Task: estimate the r2SCAN meta-GGA result for tetragonal CaIr2Zn2B (space group P4/mmm).
Answer: unscreened plasma frequency 4.20 eV, root-mean-square Fermi velocity 5.86 ×10⁵ m/s, ρλ 16.9 ×10⁻¹⁶ Ω m², smallest principal plasma frequency 4.01 eV, ωp,max 4.29 eV and ρ0λ along the best axis 16.2 ×10⁻¹⁶ Ω m²